Calculated properties

bare θ-TaN(0001), ending in Ta, surface Ta atom (bonded to 3 N, and to Mo and Cl of the adsorbate; level with the adsorbate-free surface's top heavy atom) beside reacted MoO2Cl2 (split into ClMo (on Ta), 2 × O (on Ta) and Cl (on Ta)), areal coverage of 1.12 per square nanometer
functional: RPBE ΔSCF on r2SCAN+rVV10 geometries
remark: its lab check passed, but had no case like this; the surface is metastable, as it has a lower form; other products may be lower
ΔBE(Ta 4f7/2) vs. the substrate peak: -0.92 eV

OH-terminated amorphous Ta2O5 (4.7 OH nm⁻²), surface Ta atom (bonded to 6 O; 3.8 Å below the adsorbate-free surface's top heavy atom) beside intact adsorbed HfCl4, areal coverage of 0.79 per square nanometer
functional: PBEsol ΔSCF on r2SCAN+rVV10 geometries
remark: its lab check passed, but had no case like this; one small patch, and a learned potential made the glass; the surface is metastable, as it has a lower form; less sure for a transition metal in a compound
ΔBE(Ta 4f7/2) vs. the substrate peak: -0.11 eV